[HSE06 hybrid DFT] monoclinic HfO2 (space group P21/c), Al on Hf's site next to Ta on Hf's site, charge +1, spin 1/2, about C1 symmetry, nucleus: Hf with 7 O at 2.03 to 2.31 Å, 2.31 Å from the atom with the most spin (remark: a lower, rearranged state exists; the isotropic part lacks core polarization): isotropic ¹⁷⁷Hf hyperfine coupling a = -14.1 MHz, axial ¹⁷⁷Hf hyperfine coupling b (A∥ = a + 2b) = -0.77 MHz